With r2SCAN+rVV10, we obtain for vacancy-compensated C-doped Hf0.5Zr0.5O2 (monoclinic, P21/c) with 3.12% C on anion sites and 3.12% vacancies on O sites (0 GPa, Hf16Zr16C2O60 quasirandom supercell, single configuration) an effective coordination of Hf atoms of 6.6, a mean bond length of hafnium atoms of 2.127 angstrom, an effective coordination of Zr atoms of 6.5, a mean bond length of zirconium atoms of 2.145 angstrom, an effective coordination of O atoms of 3.4 and a mean bond length of oxygen atoms of 2.135 angstrom.